Computed values

CaLaPdAu in No. 216, (110)-oriented surface, 7.6 Å thick layer by HSEsol+SOC → calculated band gap 0.00 eV
CdBr2 (cadmium dibromide) in No. 166, sheet, N = 4 layers by HSE12s → calculated band gap 4.33 eV